rSCAN gives a 2D form of copper(I) bromide (CuBr) (fixed CuI cell) a mean electron effective mass of 0.42 m_e.